In4BiAgSe8 (space group R3m) was studied in r²SCAN+rVV10, where its interband absorption edge equals 0.36 eV, its solar absorptance of an opaque sample equals 69 %, its light transmittance τ_v of a 10 nm layer equals 53 %, its width of the hyperbolic region equals 0.00 eV and its avg. Im ε_inter for λ from 800 to 2500 nm equals 1.4.
AgTe2S4 (space group C2/m) was studied in r²SCAN+rVV10, where its interband absorption edge equals 0.37 eV, its solar absorptance of an opaque sample equals 57 %, its light transmittance τ_v of a 10 nm layer equals 28 %, its width of the hyperbolic region equals 0.00 eV and its avg. Im ε_inter for λ from 800 to 2500 nm equals 5.2.
GeAs (space group R3m) was studied in r²SCAN+rVV10, where its interband absorption edge equals 1.80 eV, its solar absorptance of an opaque sample equals 62 %, its light transmittance τ_v of a 10 nm layer equals 41 %, its width of the hyperbolic region equals 0.00 eV and its avg. Im ε_inter for λ from 800 to 2500 nm equals 0.28.
PuPaSe4 (space group P4/mmm) was studied in r²SCAN+rVV10, where its interband absorption edge equals 0.33 eV, its solar absorptance of an opaque sample equals 65 %, its light transmittance τ_v of a 10 nm layer equals 37 %, its width of the hyperbolic region equals 0.00 eV and its avg. Im ε_inter for λ from 800 to 2500 nm equals 4.6.
Within r2SCAN, Li3HoSb2 (space group P-3m1) is found to have an interband absorption edge of 1.17 eV, a solar absorptance of an opaque sample of 59 %, a light transmittance τ_v of a 10 nm layer of 30 %, a width of the hyperbolic region of 0.00 eV and an avg. Im ε_inter for λ from 800 to 2500 nm of 1.9.
Within r2SCAN, SnRuMg (space group Fdd2) is found to have an interband absorption edge of 0.79 eV, a solar absorptance of an opaque sample of 48 %, a light transmittance τ_v of a 10 nm layer of 22 %, a width of the hyperbolic region of 0.00 eV and an avg. Im ε_inter for λ from 800 to 2500 nm of 19.
Within r2SCAN, SnPtZr (space group P63mc) is found to have an interband absorption edge of 0.61 eV, a solar absorptance of an opaque sample of 50 %, a light transmittance τ_v of a 10 nm layer of 17 %, a width of the hyperbolic region of 0.00 eV and an avg. Im ε_inter for λ from 800 to 2500 nm of 14.
GaZnCuF6 (space group P-31c) was studied in r2SCAN, where its interband absorption edge equals 7.08 eV, its solar absorptance of an opaque sample equals 94 %, its light transmittance τ_v of a 10 nm layer equals 95 %, its width of the hyperbolic region equals 0.00 eV and its avg. Im ε_inter for λ from 800 to 2500 nm equals 0.50.
Within r²SCAN+rVV10, Ba2CuSb2 (space group C2/m) is found to have an interband absorption edge of 0.65 eV, a solar absorptance of an opaque sample of 60 %, a light transmittance τ_v of a 10 nm layer of 30 %, a width of the hyperbolic region of 0.00 eV and an avg. Im ε_inter for λ from 800 to 2500 nm of 4.0.
Within r2SCAN, YTaN2 (space group P63/mmc) is found to have an interband absorption edge of 0.80 eV, a solar absorptance of an opaque sample of 53 %, a light transmittance τ_v of a 10 nm layer of 23 %, a width of the hyperbolic region of 0.00 eV and an avg. Im ε_inter for λ from 800 to 2500 nm of 5.3.
Si2Se (space group Cmcm) was studied in r²SCAN+rVV10, where its interband absorption edge equals 1.55 eV, its solar absorptance of an opaque sample equals 70 %, its light transmittance τ_v of a 10 nm layer equals 62 %, its width of the hyperbolic region equals 0.00 eV and its avg. Im ε_inter for λ from 800 to 2500 nm equals 0.28.
Within r2SCAN, HfAuN (space group R-3m) is found to have an interband absorption edge of 0.65 eV, a solar absorptance of an opaque sample of 52 %, a light transmittance τ_v of a 10 nm layer of 17 %, a width of the hyperbolic region of 0.00 eV and an avg. Im ε_inter for λ from 800 to 2500 nm of 10.
Within r²SCAN+rVV10, SrSn2P2 (space group R-3m) is found to have an interband absorption edge of 0.40 eV, a solar absorptance of an opaque sample of 55 %, a light transmittance τ_v of a 10 nm layer of 28 %, a width of the hyperbolic region of 0.00 eV and an avg. Im ε_inter for λ from 800 to 2500 nm of 7.1.
SbTeSe (space group C2/m) was studied in r²SCAN+rVV10, where its interband absorption edge equals 0.34 eV, its solar absorptance of an opaque sample equals 50 %, its light transmittance τ_v of a 10 nm layer equals 14 %, its width of the hyperbolic region equals 0.00 eV and its avg. Im ε_inter for λ from 800 to 2500 nm equals 12.
Within r²SCAN+rVV10, WMo3Te2Se2S4 (space group P3m1) is found to have an interband absorption edge of 0.98 eV, a solar absorptance of an opaque sample of 60 %, a light transmittance τ_v of a 10 nm layer of 31 %, a width of the hyperbolic region of 0.00 eV and an avg. Im ε_inter for λ from 800 to 2500 nm of 1.8.
OsBe4Si (space group F-43m) was studied in r2SCAN, where its interband absorption edge equals 0.33 eV, its solar absorptance of an opaque sample equals 56 %, its light transmittance τ_v of a 10 nm layer equals 28 % and its avg. Im ε_inter for λ from 800 to 2500 nm equals 4.2.
Within r2SCAN, PuCa4H10 (space group R-3m) is found to have an interband absorption edge of 0.38 eV, a solar absorptance of an opaque sample of 84 %, a light transmittance τ_v of a 10 nm layer of 85 %, a width of the hyperbolic region of 0.00 eV and an avg. Im ε_inter for λ from 800 to 2500 nm of 2.5.
Within r2SCAN, MgCaP (space group I4/mmm) is found to have an interband absorption edge of 0.33 eV, a solar absorptance of an opaque sample of 64 %, a light transmittance τ_v of a 10 nm layer of 36 %, a width of the hyperbolic region of 0.00 eV and an avg. Im ε_inter for λ from 800 to 2500 nm of 3.0.
Pt2TeS6 (space group P-31m) was studied in r²SCAN+rVV10, where its interband absorption edge equals 0.54 eV, its solar absorptance of an opaque sample equals 59 %, its light transmittance τ_v of a 10 nm layer equals 26 %, its width of the hyperbolic region equals 0.00 eV and its avg. Im ε_inter for λ from 800 to 2500 nm equals 6.7.
ScPSe (space group Pnma) was studied in r2SCAN, where its interband absorption edge equals 0.38 eV, its solar absorptance of an opaque sample equals 57 %, its light transmittance τ_v of a 10 nm layer equals 28 %, its width of the hyperbolic region equals 0.00 eV and its avg. Im ε_inter for λ from 800 to 2500 nm equals 7.0.
Within r²SCAN+rVV10, WMo3Te2S6 (space group P-6m2) is found to have an interband absorption edge of 0.86 eV, a solar absorptance of an opaque sample of 61 %, a light transmittance τ_v of a 10 nm layer of 34 %, a width of the hyperbolic region of 0.00 eV and an avg. Im ε_inter for λ from 800 to 2500 nm of 2.3.
AlRuFeV (space group F-43m) was studied in r2SCAN, where its interband absorption edge equals 0.67 eV, its solar absorptance of an opaque sample equals 38 %, its light transmittance τ_v of a 10 nm layer equals 5 % and its avg. Im ε_inter for λ from 800 to 2500 nm equals 9.1.
Within r2SCAN, CuCr4GeS8 (space group F-43m) is found to have an interband absorption edge of 0.55 eV, a solar absorptance of an opaque sample of 65 %, a light transmittance τ_v of a 10 nm layer of 39 % and an avg. Im ε_inter for λ from 800 to 2500 nm of 4.2.
Ba2CuAs2 (space group C2/m) was studied in r²SCAN+rVV10, where its interband absorption edge equals 0.81 eV, its solar absorptance of an opaque sample equals 61 %, its light transmittance τ_v of a 10 nm layer equals 32 %, its width of the hyperbolic region equals 0.00 eV and its avg. Im ε_inter for λ from 800 to 2500 nm equals 2.8.
ZrSnSe3S (space group Pmn21) was studied in r²SCAN+rVV10, where its interband absorption edge equals 0.60 eV, its solar absorptance of an opaque sample equals 69 %, its light transmittance τ_v of a 10 nm layer equals 51 %, its width of the hyperbolic region equals 0.00 eV and its avg. Im ε_inter for λ from 800 to 2500 nm equals 3.2.
PrLi3Sb2 (space group P-3m1) was studied in r2SCAN, where its interband absorption edge equals 0.89 eV, its solar absorptance of an opaque sample equals 59 %, its light transmittance τ_v of a 10 nm layer equals 36 %, its width of the hyperbolic region equals 0.00 eV and its avg. Im ε_inter for λ from 800 to 2500 nm equals 5.1.
Within r2SCAN, TaRhO4 (space group Cmmm) is found to have an interband absorption edge of 1.42 eV, a solar absorptance of an opaque sample of 75 %, a light transmittance τ_v of a 10 nm layer of 69 %, a width of the hyperbolic region of 0.00 eV and an avg. Im ε_inter for λ from 800 to 2500 nm of 0.40.
Within r²SCAN+rVV10, SnAuYTe3 (space group Cmcm) is found to have an interband absorption edge of 0.97 eV, a solar absorptance of an opaque sample of 52 %, a light transmittance τ_v of a 10 nm layer of 17 %, a width of the hyperbolic region of 0.00 eV and an avg. Im ε_inter for λ from 800 to 2500 nm of 3.3.
Within r2SCAN, HgAg5SbO6 (space group P-31c) is found to have an interband absorption edge of 1.10 eV, a solar absorptance of an opaque sample of 77 %, a light transmittance τ_v of a 10 nm layer of 68 %, a width of the hyperbolic region of 0.00 eV and an avg. Im ε_inter for λ from 800 to 2500 nm of 1.0.
Within r²SCAN+rVV10, SnInSbSe (space group R3m) is found to have an interband absorption edge of 0.68 eV, a solar absorptance of an opaque sample of 56 %, a light transmittance τ_v of a 10 nm layer of 20 %, a width of the hyperbolic region of 0.00 eV and an avg. Im ε_inter for λ from 800 to 2500 nm of 3.5.
Within r2SCAN, BiAgTeO6 (space group P-31c) is found to have an interband absorption edge of 0.40 eV, a solar absorptance of an opaque sample of 83 %, a light transmittance τ_v of a 10 nm layer of 87 %, a width of the hyperbolic region of 0.00 eV and an avg. Im ε_inter for λ from 800 to 2500 nm of 3.9.
Within r²SCAN+rVV10, AcHI (space group R-3m) is found to have an interband absorption edge of 0.37 eV, a solar absorptance of an opaque sample of 71 %, a light transmittance τ_v of a 10 nm layer of 51 %, a width of the hyperbolic region of 0.00 eV and an avg. Im ε_inter for λ from 800 to 2500 nm of 4.2.